Relaxed structures from a DFT study of In on Se's site in free-standing monolayer 1T-PtSe2

They can include metastable forms and reference structures, such as a clean host or a free molecule. Learned potentials proposed many of the starting structures, and made any amorphous part.

A slab (InPt25Se49, net moment 1 μB), relaxed in HSE06:
75
Lattice="18.4601 0 0 -9.23 15.9869 0 0 0 19" pbc="T T F"
Se 3.808 4.331 8.045
Se 14.652 4.331 8.045
Se 9.23 13.709 8.04
Se 9.23 1.065 8.137
Se 7.397 4.251 8.114
Se 11.063 4.251 8.114
Se 9.23 7.447 8.081
Se -1.841 7.468 8.121
Se 1.841 7.468 8.121
Se 5.551 7.468 8.09
Se 12.909 7.468 8.09
Se 7.377 10.636 8.088
Se 11.083 10.636 8.088
Se -3.693 10.667 8.114
Se 0 10.671 8.118
Se 3.693 10.667 8.115
Se -5.541 13.874 8.148
Se -1.848 13.865 8.131
Se 1.849 13.865 8.131
Se 5.541 13.874 8.148
Se 5.514 1.062 8.158
Se 12.947 1.062 8.159
Se 0 4.252 8.221
Se 1.793 1.08 8.279
Se 16.667 1.08 8.28
Pt 7.38 0.003 9.442
Pt 11.08 0.003 9.442
Pt 5.544 3.21 9.428
Pt 9.23 3.194 9.437
Pt 12.916 3.21 9.428
Pt 3.711 6.416 9.403
Pt 7.39 6.393 9.398
Pt 11.07 6.393 9.398
Pt 14.749 6.416 9.403
Pt -1.847 9.604 9.419
Pt 1.847 9.604 9.419
Pt 5.538 9.589 9.407
Pt 9.23 9.576 9.386
Pt 12.922 9.589 9.407
Pt -3.692 12.792 9.432
Pt 0 12.797 9.429
Pt 3.692 12.793 9.432
Pt 7.379 12.753 9.413
Pt 11.081 12.752 9.413
Pt 1.892 3.261 9.501
Pt 16.568 3.262 9.501
Pt 0 6.419 9.451
Pt -5.545 15.983 9.493
Pt 5.545 15.983 9.494
Pt 9.23 15.865 9.552
Se 7.379 2.136 10.745
Se 11.081 2.136 10.746
Se 5.549 5.349 10.715
Se 9.23 5.338 10.716
Se 12.911 5.349 10.715
Se -1.876 5.389 10.748
Se 1.876 5.389 10.748
Se -3.69 8.533 10.72
Se 3.69 8.533 10.72
Se 7.388 8.521 10.699
Se 11.072 8.521 10.699
Se 0 8.559 10.732
Se -5.532 11.709 10.728
Se -1.845 11.727 10.728
Se 1.845 11.727 10.728
Se 5.532 11.709 10.728
Se 9.23 11.686 10.703
Se 0 14.925 10.737
Se 3.717 2.153 10.778
Se 14.743 2.153 10.778
Se -7.36 14.829 10.783
Se 7.36 14.829 10.783
Se -3.678 14.91 10.755
Se 3.678 14.91 10.755
In 0 2.076 10.96

A slab (InPt25Se49, charge -1), relaxed in r2SCAN+rVV10:
75
Lattice="18.4222 0 0 -9.2111 15.9541 0 0 0 19" pbc="T T F"
Se 3.856 4.354 8.089
Se 14.57 4.355 8.088
Se 9.214 13.637 8.092
Se 5.52 1.061 8.228
Se 9.215 1.066 8.206
Se 12.909 1.061 8.229
Se 7.393 4.256 8.178
Se 11.035 4.256 8.179
Se -1.83 7.442 8.227
Se 1.837 7.442 8.227
Se 9.214 7.447 8.161
Se 5.541 7.466 8.177
Se 12.888 7.466 8.177
Se -3.682 10.638 8.205
Se 0.003 10.639 8.204
Se 3.688 10.639 8.205
Se 7.362 10.62 8.178
Se 11.067 10.62 8.178
Se -5.525 13.84 8.228
Se -1.839 13.829 8.205
Se 1.846 13.829 8.205
Se 5.531 13.84 8.228
Se 1.811 1.085 8.36
Se 16.618 1.085 8.36
Se 0.004 4.218 8.357
Pt 7.375 0 9.535
Pt 11.054 0 9.535
Pt 5.561 3.202 9.521
Pt 9.214 3.195 9.52
Pt 12.867 3.202 9.521
Pt 3.712 6.407 9.52
Pt 7.38 6.388 9.493
Pt 11.049 6.388 9.494
Pt 14.717 6.407 9.52
Pt -5.525 9.574 9.519
Pt -1.839 9.578 9.534
Pt 1.845 9.578 9.534
Pt 5.532 9.574 9.519
Pt 9.214 9.566 9.494
Pt 7.364 12.733 9.521
Pt 11.064 12.733 9.521
Pt -3.678 12.764 9.534
Pt 0.003 12.766 9.53
Pt 3.685 12.765 9.535
Pt 1.944 3.251 9.631
Pt 16.485 3.252 9.629
Pt 0.003 6.393 9.586
Pt 9.215 15.84 9.633
Pt -5.517 15.952 9.588
Pt 5.523 15.952 9.588
Se 5.553 5.334 10.83
Se 9.214 5.326 10.828
Se 12.876 5.334 10.83
Se 7.377 8.508 10.827
Se 11.052 8.508 10.827
Se 9.214 11.675 10.831
In 0.003 2.129 10.912
Se 7.38 2.122 10.867
Se 11.049 2.122 10.867
Se 3.763 2.151 10.889
Se 14.667 2.151 10.888
Se -1.895 5.376 10.887
Se 1.901 5.377 10.888
Se -3.679 8.522 10.865
Se 0.003 8.54 10.873
Se 3.685 8.522 10.866
Se -5.513 11.698 10.866
Se -1.836 11.704 10.856
Se 1.842 11.704 10.856
Se 5.519 11.698 10.866
Se -7.345 14.815 10.89
Se 7.352 14.816 10.89
Se -3.657 14.878 10.874
Se 0.003 14.889 10.856
Se 3.664 14.879 10.874

A slab (InPt25Se49, charge -1, net moment 2 μB), relaxed in r2SCAN+rVV10:
75
Lattice="18.4222 0 0 -9.2111 15.9541 0 0 0 19" pbc="T T F"
Se 9.212 13.548 7.901
Se 3.832 4.342 7.986
Se 14.622 4.325 8.008
Se 5.509 1.07 8.103
Se 9.211 1.071 8.096
Se 12.911 1.068 8.097
Se 0.007 4.244 8.149
Se 7.393 4.245 8.093
Se 11.042 4.246 8.095
Se -1.841 7.448 8.085
Se 1.846 7.45 8.082
Se 5.546 7.449 8.071
Se 9.219 7.427 8.073
Se 12.888 7.448 8.08
Se -3.692 10.636 8.083
Se 0 10.645 8.069
Se 3.695 10.634 8.077
Se 7.364 10.603 8.062
Se 11.07 10.604 8.069
Se -5.537 13.84 8.09
Se -1.847 13.838 8.077
Se 1.845 13.836 8.074
Se 5.535 13.833 8.081
Se 1.784 1.097 8.191
Se 16.629 1.085 8.173
Pt 3.667 0.004 9.436
Pt 7.362 0.004 9.413
Pt 11.06 0.002 9.41
Pt -1.846 3.223 9.44
Pt 5.528 3.201 9.41
Pt 9.216 3.185 9.434
Pt 12.903 3.197 9.412
Pt -3.688 6.388 9.403
Pt 0.005 6.398 9.42
Pt 3.699 6.396 9.396
Pt 7.376 6.377 9.404
Pt 11.056 6.376 9.409
Pt -5.521 9.566 9.413
Pt -1.84 9.58 9.401
Pt 1.844 9.581 9.397
Pt 5.529 9.566 9.404
Pt 9.215 9.558 9.387
Pt 7.368 12.729 9.378
Pt 11.052 12.734 9.384
Pt -3.689 12.769 9.402
Pt 0 12.771 9.396
Pt 3.688 12.766 9.397
Pt 5.541 15.95 9.427
Pt 1.852 3.237 9.462
Pt 9.202 15.914 9.479
Se 3.685 2.148 10.748
Se 14.75 2.134 10.745
Se -1.843 5.339 10.74
Se 5.53 5.329 10.728
Se 9.215 5.319 10.744
Se 12.901 5.323 10.736
Se 1.862 5.356 10.739
Se -3.662 8.507 10.745
Se 0.003 8.537 10.731
Se 3.669 8.513 10.74
Se 7.371 8.506 10.722
Se 11.056 8.505 10.729
Se -5.517 11.703 10.741
Se -1.84 11.707 10.721
Se 1.842 11.707 10.718
Se 5.518 11.703 10.735
Se 9.21 11.68 10.699
Se -7.381 14.84 10.727
Se 7.371 14.832 10.722
Se -3.682 14.886 10.737
Se 0.001 14.891 10.727
Se 3.682 14.881 10.732
Se 7.36 2.12 10.754
Se 11.071 2.117 10.753
In 0.028 2.065 11.099

A slab (InPt25Se49, charge -1), relaxed in r2SCAN+rVV10:
75
Lattice="18.4222 0 0 -9.2111 15.9541 0 0 0 19" pbc="T T F"
Se 4.029 4.456 7.674
Se 16.521 1.03 7.853
Se 1.783 1.116 7.948
Se 5.507 1.071 7.919
Se 9.191 1.075 7.941
Se 12.854 1.064 7.913
Se 0.015 4.183 7.945
Se 7.406 4.267 7.932
Se 14.679 4.275 7.922
Se 1.838 7.427 7.92
Se 5.555 7.471 7.933
Se -0.024 10.616 7.934
Se 3.684 10.615 7.941
Se -1.873 13.818 7.933
Se 1.813 13.812 7.92
Se 5.505 13.793 7.914
Se 9.198 13.756 7.915
Se 11.055 4.267 7.966
Se -1.854 7.414 7.958
Se 9.242 7.463 7.977
Se 12.907 7.455 8.007
Se -3.706 10.625 7.977
Se 7.38 10.631 7.966
Se 11.068 10.64 8.007
Se -5.561 13.834 7.957
Pt 3.65 0.033 9.246
Pt 18.329 0.069 9.187
Pt 16.592 3.081 9.182
Pt 5.545 3.214 9.215
Pt 0.011 6.338 9.246
Pt 3.712 6.389 9.216
Pt 3.661 12.748 9.249
Pt 1.816 15.943 9.249
Pt 5.486 15.931 9.211
Pt 7.342 0.002 9.25
Pt 1.787 3.162 9.309
Pt 9.214 3.189 9.283
Pt 12.896 3.176 9.266
Pt 14.752 6.337 9.298
Pt 7.382 6.389 9.263
Pt 11.063 6.38 9.312
Pt -5.523 9.575 9.336
Pt -1.85 9.55 9.277
Pt 1.829 9.551 9.251
Pt 5.526 9.576 9.282
Pt 9.215 9.582 9.311
Pt -3.709 12.77 9.276
Pt -0.024 12.751 9.252
Pt 7.355 12.771 9.265
Pt 11.021 12.797 9.297
Se 3.683 2.176 10.529
Se 1.882 5.295 10.53
Se 5.53 5.321 10.548
Se 7.35 2.114 10.592
Se 11.071 2.093 10.605
Se 14.761 2.078 10.551
Se -1.792 5.204 10.57
Se 9.207 5.311 10.608
Se 12.904 5.283 10.624
Se -3.666 8.48 10.632
Se 0.001 8.476 10.577
Se 3.662 8.501 10.593
Se 7.36 8.51 10.608
Se -5.543 11.731 10.631
Se -1.857 11.693 10.588
Se 1.82 11.687 10.573
Se 5.504 11.733 10.605
Se 9.184 11.725 10.622
Se -3.714 14.91 10.576
Se -0.024 14.88 10.572
Se 3.655 14.874 10.568
Se 7.336 14.933 10.55
Se -7.445 14.989 10.569
Se 11.049 8.507 10.651
In 0.14 2.189 11.326

A slab (InPt25Se49, charge -1, net moment 4 μB), relaxed in r2SCAN+rVV10:
75
Lattice="18.4222 0 0 -9.2111 15.9541 0 0 0 19" pbc="T T F"
Se 3.793 4.326 7.92
Se 14.631 4.317 7.92
Se 9.205 13.697 7.925
Se 5.515 1.043 7.992
Se 1.811 1.08 8.044
Se 9.209 1.066 8
Se 12.906 1.063 8.003
Se 16.605 1.079 8.05
Se -0.003 4.225 8.048
Se 7.385 4.25 7.997
Se 11.04 4.262 7.996
Se -1.837 7.436 8.001
Se 1.836 7.442 8.01
Se 9.206 7.447 8.009
Se 5.534 7.459 8.013
Se 12.883 7.454 7.996
Se -3.69 10.635 7.998
Se -0.005 10.634 7.992
Se 3.683 10.638 8.024
Se 7.361 10.625 8.013
Se 11.062 10.624 8
Se -5.513 13.848 7.991
Se -1.856 13.835 7.999
Se 1.836 13.833 7.992
Se 5.527 13.833 8.014
Pt 3.677 0.003 9.333
Pt 7.364 0.007 9.322
Pt 11.058 -0.002 9.323
Pt 14.74 0.004 9.341
Pt 1.85 3.194 9.347
Pt 5.528 3.208 9.312
Pt 9.21 3.195 9.334
Pt 12.893 3.199 9.312
Pt -0.002 6.378 9.338
Pt 3.694 6.377 9.32
Pt 7.368 6.374 9.332
Pt 11.049 6.384 9.326
Pt 14.729 6.38 9.312
Pt -5.528 9.574 9.334
Pt -1.841 9.57 9.321
Pt 1.834 9.576 9.334
Pt 5.524 9.575 9.347
Pt 9.215 9.577 9.332
Pt -3.695 12.763 9.322
Pt 0.01 12.757 9.322
Pt 3.677 12.769 9.337
Pt 7.376 12.758 9.323
Pt 11.043 12.756 9.315
Pt 16.573 3.195 9.352
Pt 9.212 15.947 9.351
Se 7.359 2.129 10.648
Se 12.891 5.32 10.644
Se -1.843 11.699 10.637
Se -3.683 14.889 10.643
Se 0 14.893 10.637
Se 3.686 2.133 10.651
Se 11.064 2.126 10.65
Se 14.734 2.139 10.656
Se -1.854 5.317 10.655
Se 1.849 5.315 10.653
Se 5.527 5.343 10.666
Se 9.219 5.322 10.665
Se -3.677 8.501 10.651
Se -0.007 8.512 10.656
Se 3.685 8.495 10.666
Se 7.367 8.517 10.665
Se 11.054 8.504 10.662
Se -5.533 11.706 10.653
Se 1.849 11.695 10.666
Se 5.545 11.703 10.672
Se 9.187 11.685 10.668
Se -7.374 14.889 10.656
Se 3.68 14.896 10.66
Se 7.375 14.887 10.658
In 0.007 2.125 11.08

A slab (InPt25Se49, charge -1), relaxed in HSE06:
75
Lattice="18.4601 0 0 -9.23 15.9869 0 0 0 19" pbc="T T F"
Se 3.868 4.365 8.125
Se 14.593 4.365 8.125
Se 9.23 13.654 8.126
Se 9.23 1.067 8.244
Se 7.409 4.265 8.22
Se 11.051 4.265 8.22
Se 5.552 7.481 8.22
Se 9.23 7.461 8.205
Se 12.908 7.481 8.22
Se 7.373 10.635 8.22
Se 11.087 10.635 8.22
Se -3.693 10.658 8.244
Se 0 10.658 8.239
Se 3.693 10.658 8.244
Se -1.846 13.856 8.239
Se 1.846 13.856 8.239
Se 5.531 1.063 8.263
Se 12.929 1.062 8.263
Se -1.84 7.457 8.263
Se 1.84 7.457 8.263
Se -5.539 13.863 8.263
Se 5.539 13.863 8.264
Se 1.816 1.082 8.383
Se 16.644 1.083 8.383
Se 0 4.23 8.382
Pt 5.574 3.208 9.536
Pt 9.23 3.199 9.541
Pt 12.886 3.208 9.536
Pt 3.719 6.421 9.536
Pt 7.392 6.4 9.516
Pt 11.068 6.4 9.516
Pt 14.741 6.421 9.536
Pt -5.539 9.592 9.541
Pt -1.845 9.596 9.549
Pt 1.845 9.596 9.549
Pt 5.539 9.592 9.541
Pt 9.23 9.582 9.516
Pt -3.689 12.789 9.55
Pt 0 12.79 9.542
Pt 3.688 12.788 9.55
Pt 7.375 12.754 9.536
Pt 11.085 12.754 9.536
Pt -1.843 15.985 9.549
Pt 1.843 15.985 9.549
Pt 1.953 3.26 9.621
Pt 16.506 3.26 9.622
Pt 0 6.403 9.597
Pt 9.23 15.862 9.623
Pt -5.531 15.983 9.598
Pt 5.531 15.983 9.598
Se 5.559 5.341 10.825
Se 9.23 5.334 10.828
Se 12.901 5.341 10.825
Se 7.388 8.524 10.828
Se 11.072 8.524 10.828
Se -1.841 11.727 10.848
Se 1.841 11.727 10.849
Se 9.23 11.699 10.825
Se 0 14.916 10.848
In 0 2.132 10.866
Se 7.394 2.121 10.863
Se 11.066 2.121 10.863
Se 3.766 2.153 10.874
Se 14.693 2.153 10.874
Se -1.902 5.384 10.874
Se 1.902 5.384 10.874
Se -3.688 8.541 10.863
Se 3.688 8.541 10.863
Se 0 8.553 10.865
Se -5.523 11.72 10.863
Se 5.523 11.72 10.863
Se -7.365 14.845 10.875
Se 7.365 14.845 10.875
Se -3.669 14.908 10.865
Se 3.669 14.908 10.865

A slab (InPt25Se49, charge -1, net moment 2 μB), relaxed in HSE06:
75
Lattice="18.4601 0 0 -9.23 15.9869 0 0 0 19" pbc="T T F"
Se 9.23 13.516 7.871
Se 3.813 4.34 8.024
Se 14.647 4.34 8.023
Se 5.526 1.077 8.109
Se 9.23 1.077 8.106
Se 12.933 1.077 8.108
Se 7.401 4.26 8.107
Se 11.06 4.26 8.107
Se 9.23 7.443 8.086
Se -1.846 7.464 8.105
Se 1.846 7.464 8.106
Se 5.551 7.466 8.093
Se 12.91 7.466 8.093
Se 7.369 10.623 8.079
Se 11.091 10.623 8.079
Se -3.7 10.657 8.094
Se 0 10.667 8.084
Se 3.7 10.657 8.093
Se -5.545 13.866 8.091
Se -1.849 13.869 8.085
Se 1.848 13.869 8.084
Se 5.545 13.865 8.09
Se 1.801 1.108 8.189
Se 16.659 1.107 8.186
Se 0.001 4.253 8.178
Pt 3.677 0.003 9.415
Pt 7.379 0.005 9.4
Pt 11.081 0.005 9.399
Pt 14.783 0.003 9.413
Pt -1.863 3.24 9.449
Pt 5.54 3.209 9.404
Pt 9.23 3.195 9.423
Pt 12.92 3.209 9.403
Pt 0.001 6.412 9.424
Pt 3.703 6.409 9.398
Pt 7.388 6.394 9.401
Pt 11.073 6.393 9.401
Pt 14.758 6.409 9.398
Pt -5.536 9.589 9.404
Pt -1.846 9.603 9.394
Pt 1.846 9.603 9.394
Pt 5.536 9.589 9.404
Pt 9.23 9.58 9.376
Pt -3.696 12.796 9.387
Pt 0 12.799 9.385
Pt 3.696 12.796 9.386
Pt 7.384 12.754 9.36
Pt 11.076 12.754 9.36
Pt 9.229 15.965 9.445
Pt 1.863 3.24 9.454
Se 3.696 2.141 10.719
Se 7.374 2.125 10.72
Se 11.086 2.125 10.719
Se 14.766 2.14 10.717
Se 5.54 5.34 10.707
Se 9.23 5.333 10.716
Se 12.92 5.34 10.707
Se -1.859 5.364 10.722
Se 1.86 5.365 10.723
Se -3.671 8.531 10.718
Se 3.672 8.532 10.718
Se 7.386 8.528 10.696
Se 11.074 8.527 10.697
Se 0 8.559 10.707
Se -5.524 11.73 10.708
Se -1.844 11.735 10.688
Se 1.844 11.735 10.688
Se 5.524 11.73 10.707
Se 9.23 11.71 10.657
Se -7.398 14.872 10.671
Se -3.69 14.915 10.698
Se 0 14.923 10.694
Se 3.69 14.916 10.697
Se 7.397 14.872 10.671
In 0.002 2.053 11.129

A slab (InPt25Se49, charge -1), relaxed in HSE06:
75
Lattice="18.4601 0 0 -9.23 15.9869 0 0 0 19" pbc="T T F"
Se 3.866 4.363 8.126
Se 14.594 4.363 8.126
Se 9.23 13.648 8.124
Se 9.23 1.066 8.245
Se 7.41 4.265 8.222
Se 11.05 4.265 8.222
Se 5.553 7.48 8.222
Se 9.23 7.46 8.208
Se 12.907 7.48 8.222
Se 7.373 10.634 8.223
Se 11.087 10.634 8.223
Se -3.693 10.656 8.246
Se 0 10.656 8.241
Se 3.693 10.656 8.246
Se -1.846 13.855 8.241
Se 1.846 13.855 8.241
Se 5.531 1.061 8.264
Se 12.929 1.062 8.264
Se -1.839 7.455 8.264
Se 1.84 7.455 8.264
Se -5.539 13.862 8.264
Se 5.539 13.862 8.264
Se 1.817 1.082 8.382
Se 16.644 1.082 8.382
Se 0 4.228 8.382
Pt 5.573 3.207 9.537
Pt 9.23 3.198 9.543
Pt 12.887 3.207 9.537
Pt 3.719 6.419 9.537
Pt 7.392 6.399 9.518
Pt 11.068 6.399 9.518
Pt 14.741 6.42 9.537
Pt 5.539 9.59 9.543
Pt 9.23 9.582 9.518
Pt 12.921 9.59 9.543
Pt 0 12.788 9.544
Pt 7.375 12.752 9.538
Pt 11.085 12.753 9.537
Pt 1.953 3.258 9.622
Pt 16.507 3.259 9.622
Pt 0 6.401 9.598
Pt -1.845 9.594 9.551
Pt 1.845 9.594 9.551
Pt -3.688 12.787 9.551
Pt 3.688 12.787 9.551
Pt 9.23 15.862 9.62
Pt -5.531 15.982 9.598
Pt -1.843 15.983 9.551
Pt 1.843 15.983 9.55
Pt 5.531 15.982 9.598
Se 5.559 5.34 10.827
Se 9.23 5.333 10.83
Se 12.901 5.34 10.826
Se 7.388 8.523 10.83
Se 11.072 8.523 10.83
Se -1.841 11.725 10.85
Se 1.841 11.725 10.85
Se 9.23 11.699 10.827
Se 0 14.915 10.85
In 0 2.13 10.866
Se 7.394 2.12 10.864
Se 11.066 2.12 10.864
Se 3.766 2.152 10.875
Se 14.694 2.152 10.874
Se -1.902 5.382 10.875
Se 1.902 5.382 10.876
Se -3.687 8.539 10.865
Se 3.687 8.539 10.865
Se 0 8.551 10.866
Se -5.523 11.719 10.865
Se 5.523 11.719 10.865
Se -7.366 14.845 10.874
Se 7.366 14.846 10.874
Se -3.669 14.907 10.866
Se 3.669 14.907 10.866

A slab (InPt25Se49, charge -2, net moment 1 μB), relaxed in r2SCAN+rVV10:
75
Lattice="18.4222 0 0 -9.2111 15.9541 0 0 0 19" pbc="T T F"
Se 3.918 4.395 7.942
Se 14.494 4.395 7.94
Se 9.206 13.561 7.948
Se 5.515 1.071 8.12
Se 9.207 1.079 8.115
Se 12.899 1.071 8.12
Se 7.39 4.26 8.105
Se 11.024 4.26 8.105
Se -1.848 7.44 8.118
Se 1.839 7.44 8.119
Se 9.206 7.448 8.098
Se 5.537 7.468 8.105
Se 12.876 7.468 8.104
Se -3.7 10.633 8.114
Se -0.004 10.636 8.095
Se 3.691 10.633 8.115
Se 7.354 10.616 8.106
Se 11.058 10.616 8.105
Se -5.539 13.833 8.12
Se -1.849 13.831 8.095
Se 1.841 13.831 8.096
Se 5.53 13.833 8.121
Se 1.793 1.091 8.219
Se 16.619 1.091 8.22
Se -0.005 4.207 8.217
Pt 7.363 0.003 9.43
Pt 11.05 0.002 9.43
Pt 5.544 3.203 9.423
Pt 9.207 3.194 9.448
Pt 12.869 3.204 9.423
Pt 3.699 6.399 9.422
Pt 7.369 6.387 9.424
Pt 11.044 6.387 9.424
Pt 14.714 6.399 9.421
Pt -1.846 9.575 9.429
Pt 1.837 9.574 9.43
Pt 5.523 9.575 9.448
Pt 9.206 9.569 9.425
Pt 12.89 9.575 9.447
Pt 7.362 12.742 9.425
Pt 11.051 12.742 9.424
Pt -3.69 12.768 9.43
Pt -0.005 12.766 9.42
Pt 3.68 12.767 9.431
Pt 3.676 0.005 9.459
Pt 14.737 0.005 9.461
Pt 1.875 3.216 9.5
Pt 16.538 3.216 9.501
Pt -0.005 6.381 9.457
Pt 9.207 15.911 9.503
Se 5.531 5.326 10.742
Se 12.883 5.326 10.741
Se -1.842 11.706 10.748
Se 1.832 11.706 10.748
Se 9.207 11.692 10.744
Se -0.005 14.887 10.748
Se 7.355 2.109 10.783
Se 11.057 2.109 10.784
Se 3.71 2.153 10.755
Se 14.702 2.153 10.755
Se -1.881 5.338 10.753
Se 1.872 5.337 10.754
Se 9.207 5.321 10.757
Se -3.667 8.515 10.782
Se -0.005 8.53 10.76
Se 3.657 8.515 10.783
Se 7.365 8.511 10.758
Se 11.049 8.511 10.758
Se -5.517 11.72 10.783
Se 5.508 11.72 10.784
Se -7.375 14.854 10.757
Se -3.673 14.884 10.761
Se 3.664 14.884 10.762
Se 7.366 14.854 10.758
In -0.004 2.129 11.06

A slab (InPt25Se49, charge -2, net moment 1 μB), relaxed in r2SCAN+rVV10:
75
Lattice="18.4222 0 0 -9.2111 15.9541 0 0 0 19" pbc="T T F"
Se 3.921 4.398 7.94
Se 14.5 4.392 7.944
Se 9.206 13.552 7.942
Se 5.514 1.071 8.117
Se 9.207 1.079 8.112
Se 12.899 1.071 8.12
Se 7.391 4.26 8.103
Se 11.023 4.26 8.103
Se -1.847 7.439 8.12
Se 1.838 7.44 8.122
Se 9.206 7.448 8.095
Se 5.537 7.469 8.104
Se 12.876 7.468 8.103
Se -3.7 10.632 8.112
Se -0.005 10.636 8.096
Se 3.69 10.633 8.116
Se 7.353 10.614 8.104
Se 11.059 10.614 8.103
Se -5.539 13.834 8.117
Se -1.849 13.831 8.093
Se 1.84 13.831 8.095
Se 5.529 13.833 8.121
Se 1.789 1.095 8.227
Se 16.619 1.091 8.223
Se -0.005 4.208 8.223
Pt 7.363 0.002 9.427
Pt 11.05 0.003 9.43
Pt 5.545 3.203 9.421
Pt 9.207 3.194 9.446
Pt 12.869 3.203 9.423
Pt 3.7 6.399 9.423
Pt 7.37 6.387 9.423
Pt 11.044 6.387 9.422
Pt 14.714 6.398 9.423
Pt -1.846 9.575 9.43
Pt 1.836 9.575 9.431
Pt 5.523 9.575 9.448
Pt 9.207 9.569 9.423
Pt 12.891 9.574 9.445
Pt 7.361 12.74 9.423
Pt 11.052 12.741 9.421
Pt -3.69 12.768 9.427
Pt -0.005 12.766 9.419
Pt 3.68 12.768 9.431
Pt 3.675 0.005 9.459
Pt 14.737 0.004 9.462
Pt 1.874 3.217 9.507
Pt 16.534 3.217 9.503
Pt -0.005 6.381 9.462
Pt 9.205 15.912 9.507
Se 5.532 5.325 10.741
Se 12.881 5.326 10.741
Se -1.842 11.706 10.747
Se 1.831 11.706 10.749
Se 9.208 11.692 10.741
Se -0.006 14.888 10.747
Se 7.357 2.108 10.78
Se 11.056 2.109 10.782
Se 3.714 2.152 10.755
Se 14.699 2.152 10.758
Se -1.884 5.339 10.758
Se 1.874 5.34 10.759
Se 9.207 5.321 10.756
Se -3.668 8.515 10.782
Se -0.006 8.531 10.763
Se 3.657 8.515 10.785
Se 7.365 8.511 10.757
Se 11.049 8.511 10.756
Se -5.516 11.719 10.78
Se 5.507 11.72 10.785
Se -7.375 14.852 10.756
Se -3.673 14.884 10.758
Se 3.662 14.884 10.763
Se 7.365 14.851 10.759
In -0.012 2.133 11.06

A slab (InPt25Se49, charge -2, net moment 3 μB), relaxed in r2SCAN+rVV10:
75
Lattice="18.4222 0 0 -9.2111 15.9541 0 0 0 19" pbc="T T F"
Se 9.209 13.555 7.897
Se 3.801 4.336 8.027
Se 14.595 4.347 7.989
Se 5.513 1.064 8.09
Se 9.216 1.08 8.099
Se 12.918 1.074 8.106
Se 7.382 4.249 8.113
Se 11.03 4.254 8.099
Se 9.208 7.435 8.091
Se -1.839 7.454 8.091
Se 1.843 7.452 8.109
Se 5.531 7.456 8.106
Se 12.882 7.452 8.072
Se -3.682 10.644 8.079
Se 3.695 10.64 8.105
Se 7.346 10.607 8.082
Se 11.073 10.614 8.054
Se -0.023 10.667 8.057
Se -5.527 13.838 8.075
Se -1.84 13.827 8.073
Se 1.851 13.843 8.081
Se 5.538 13.846 8.098
Se 1.8 1.099 8.174
Se 16.639 1.108 8.196
Se 0 4.248 8.17
Pt 3.676 0.004 9.427
Pt 7.364 0.02 9.413
Pt 11.064 0.008 9.417
Pt 14.758 0.012 9.443
Pt 5.526 3.192 9.424
Pt 9.209 3.189 9.444
Pt 12.896 3.207 9.415
Pt -3.695 6.402 9.401
Pt -0.003 6.402 9.441
Pt 3.686 6.397 9.426
Pt 7.373 6.379 9.426
Pt 11.05 6.386 9.414
Pt -1.834 9.585 9.405
Pt 1.841 9.587 9.42
Pt 5.521 9.572 9.434
Pt 9.219 9.566 9.397
Pt 12.885 9.568 9.407
Pt 7.375 12.74 9.388
Pt 11.056 12.734 9.373
Pt -3.685 12.773 9.398
Pt 0.008 12.772 9.402
Pt 3.692 12.776 9.415
Pt -1.852 3.244 9.477
Pt 1.856 3.226 9.458
Pt -9.195 15.926 9.478
Se 12.9 5.333 10.733
Se -3.669 8.519 10.742
Se -0.003 8.541 10.747
Se 7.361 8.503 10.748
Se 11.05 8.503 10.744
Se -5.519 11.709 10.73
Se -1.837 11.712 10.719
Se 1.843 11.718 10.735
Se 9.218 11.689 10.702
Se -7.368 14.839 10.719
Se 7.39 14.849 10.729
Se -3.678 14.89 10.727
Se 0.003 14.896 10.729
Se 3.687 14.897 10.746
Se 3.679 2.134 10.759
Se 7.361 2.138 10.777
Se 11.068 2.124 10.758
Se 14.735 2.154 10.758
Se 1.849 5.34 10.767
Se 5.528 5.339 10.757
Se 9.213 5.321 10.766
Se -1.869 5.36 10.756
Se 3.696 8.497 10.786
Se 5.527 11.711 10.755
In -0.028 2.074 11.103

A slab (InPt25Se49, charge -2, net moment 1 μB), relaxed in HSE06:
75
Lattice="18.4601 0 0 -9.23 15.9869 0 0 0 19" pbc="T T F"
Se 3.943 4.408 7.966
Se 14.517 4.408 7.966
Se 9.23 13.569 7.969
Se 5.533 1.072 8.147
Se 9.23 1.08 8.142
Se 12.927 1.072 8.146
Se 7.415 4.268 8.137
Se 11.045 4.268 8.137
Se -1.849 7.454 8.146
Se 1.849 7.454 8.146
Se 5.558 7.485 8.137
Se 9.23 7.461 8.13
Se 12.902 7.485 8.137
Se 7.373 10.629 8.137
Se 11.087 10.629 8.137
Se -3.704 10.651 8.142
Se 0 10.655 8.119
Se 3.704 10.651 8.142
Se -5.545 13.857 8.147
Se -1.849 13.857 8.12
Se 1.849 13.857 8.12
Se 5.545 13.856 8.147
Se 0 4.214 8.249
Se 1.803 1.09 8.25
Se 16.657 1.09 8.25
Pt 7.383 -0.001 9.435
Pt 11.077 -0.001 9.435
Pt 5.567 3.209 9.428
Pt 12.893 3.209 9.428
Pt 3.716 6.414 9.428
Pt 7.39 6.399 9.436
Pt 11.07 6.399 9.436
Pt 14.744 6.414 9.428
Pt -1.845 9.592 9.435
Pt 1.845 9.592 9.435
Pt 9.23 9.585 9.436
Pt -3.691 12.791 9.435
Pt 0 12.79 9.421
Pt 3.691 12.791 9.435
Pt 7.379 12.759 9.429
Pt 11.081 12.759 9.429
Pt 3.689 0.002 9.465
Pt 14.771 0.002 9.464
Pt 1.895 3.226 9.497
Pt 9.23 3.198 9.459
Pt 16.565 3.226 9.497
Pt 0 6.391 9.463
Pt -5.538 9.592 9.459
Pt 5.538 9.592 9.459
Pt 9.23 15.928 9.498
Se 3.732 2.154 10.737
Se 14.728 2.153 10.737
Se 5.546 5.334 10.727
Se 9.23 5.33 10.749
Se 12.914 5.334 10.727
Se -1.885 5.353 10.736
Se 1.884 5.353 10.736
Se 0 8.546 10.743
Se 7.384 8.526 10.749
Se 11.076 8.526 10.749
Se -1.838 11.728 10.73
Se 1.838 11.728 10.73
Se 9.23 11.714 10.728
Se -7.382 14.875 10.738
Se -3.674 14.911 10.744
Se 0 14.913 10.73
Se 3.674 14.911 10.744
Se 7.382 14.875 10.738
Se 7.381 2.107 10.77
Se 11.079 2.107 10.77
Se -3.669 8.536 10.769
Se 3.669 8.536 10.769
Se -5.518 11.739 10.77
Se 5.518 11.739 10.77
In 0 2.13 11.034
